First-principles data

Task: estimate the HSE result for Sr_Ga in luzonite Ga₃AlAs₄ (alloy with an ordered atomic arrangement).
Answer: r_min(Sr–As), charge state q = 0 2.87 angstrom, off-center distance of the Sr dopant, charge state 0 0.52 angstrom, r_min(Sr–As), charge state q = -1 2.85 angstrom and off-center distance of the Sr dopant, charge state -1 0.56 angstrom